Computed values

| Crystal | System | Functional | Remark | s-channel spin population in the atom's projector augmented-wave sphere [electrons] |
|---|---|---|---|---|
| amorphous InGaZnO₄ generated with a cooling rate of 270 K/ps | H atom (neighbours Ga at 1.71 Å (which has 3 O), Zn at 1.76 Å (3 O); nearest O at 2.60 and 2.73 Å) at an O vacancy holding one H (charge 0; as H on metal; the missing O was bonded to 1 In, 1 Ga and 2 Zn; nearest metals Ga at 1.8 Å, Zn at 2.1 Å, In at 2.4 Å, Zn at 2.6 Å and Ga at 2.6 Å) | DFT (r2SCAN) | a learned potential made the glass; this form is never the stable one in HSE06 | 0.007 |